Simulation summary

Formula, Case, Functional, Remark, Polarization reversal barrier [meV per formula unit], E_reversed − E_initial (dopants fixed in place) [meV per formula unit], "c-axis spontaneous polarization, half the polarization change on switching [μC/cm²]"
polar orthorhombic HfO2 (space group Pca2_1) with 6.25% of the cations replaced by Ca and 12.5% by Nb, "σ = 0, Hf26Nb4Ca2O64 SQS (one configuration), homogeneous P reversal through P4_2/nmc", PBEsol, not checked against measurements; the tetragonal structure is distorted, 58.3, -16.0, 53.1